Within HSE, tetragonal Ca3BN3 [P4/mmm, No. 123] is found to have a calculated smallest direct gap of 1.42 eV, a density ρ of 2.80 g cm⁻³ and an energy relative to the most stable decomposition products of -41 meV atom⁻¹.